Calculated properties

We ran r2SCAN on the (310) surface of YRhMoO6 (space group Pna21) and found that its adsorption energy of whole H2O in the try's functional is -1.57 eV.